Calculated properties

intermetallic Mg$_{3}$HgAu$_{2}$ [P4/mmm]
functional: MN15-L
density of states within about 0.2 eV of the Fermi energy: 0.278 states/eV per atom

intermetallic SrPd$_{2}$In [Pmma]
functional: r²SCAN
density of states within about 0.2 eV of the Fermi energy: 0.378 states/eV per atom
energy relative to the P63/mmc phase: 27.57 meV per atom

intermetallic Rh$_{3}$Mg$_{2}$In [P4/mmm]
functional: r²SCAN
density of states within about 0.2 eV of the Fermi energy: 0.374 states/eV per atom
modulus of rigidity (Hill average): 73.62 GPa
modulus of elasticity (Hill average): 188.0 GPa
elastic modulus C$_{11}$: 217.3 GPa
elastic modulus C$_{12}$: 102.0 GPa
elastic modulus C$_{13}$: 101.1 GPa

lanthanum palladium copper oxide La$_{2}$PdCuO$_{6}$ [R-3]
functional: LDA
density of states within about 0.2 eV of the Fermi energy: 0.514 states/eV per atom